DFT results

1. willemite-II trisilicon tetranitride (I-43d): AM05 (remark: doubtful: it includes the strain energy of another functional's geometry) energy relative to the P63/m structure 89.53 meV/atom